Calculated properties

The complex formed by a Ga-on-As antisite defect and a Te dopant on an As site in zinc blende gallium(III) arsenide (charge 0, spin 1/2, about Cs symmetry, nucleus: As with 4 Ga at 2.45 to 2.46 Å, 4.1 Å from the atom with the most spin, mean of 2 alike) was studied in HSE (remark: the isotropic part lacks core polarization; in a test radical the isotropic part was over 25% off the all-electron value), where its isotropic part of the ⁷⁵As hyperfine interaction equals 24.6 MHz and its b(⁷⁵As) (anisotropic hf term, A∥ = a + 2b) equals 14.1 MHz.